1. RbInO2 (R-3m), on the lattice of KInO2: r2SCAN+D4 static dielectric constant 9.1
2. TlPF4 (C2): PBEsol atomic volume 18.3 A^3/atom
3. ordered Ga$_{0.4}$Al$_{0.6}$P$_{0.6}$As$_{0.4}$ (R3m), +1% biaxial strain in the (0001) plane, other dimensions held: MACE-MPA-0 (machine-learned potential) E(ε) − E(0) 2.777 meV atom⁻¹, average in-plane normal stress (+ tensile, − compressive) 1.995 GPa
4. IrLiCs$_{2}$Cl$_{6}$ (P-3m1): HSE06 calculated minimum direct energy gap 3.642 eV